Simulation summary

Zr2Ti2SbAs (space group I4mm)
functional: r2SCAN meta-GGA
ħω_p: 3.22 eV
rms Fermi velocity ⟨v_F²⟩^(1/2): 3.78 ×10⁵ m/s
resistivity–mean free path product (ρλ): 18.6 ×10⁻¹⁶ Ω m²
minimum plasma frequency: 1.88 eV
maximum plasma energy ħω_p: 3.72 eV
product of resistivity and electron mean free path along the most favourable axis: 14.1 ×10⁻¹⁶ Ω m²